Simulation summary

tetragonal Bi2In5P3 (I-4m2, no. 119), (100) surface plane, 4.4 Å film by DFT-PBEsol → average nearest-neighbor distance 2.570 Å, extent of the slab's atomic coordinates along the surface normal 4.392 Å, shortest interatomic distance 2.478 Å
tetragonal MgO2Zn (P4/mmm, no. 123), (110) surface plane, 8.6 Å film by DFT-PBE → average nearest-neighbor distance 2.132 Å, extent of the slab's atomic coordinates along the surface normal 6.560 Å, shortest interatomic distance 2.107 Å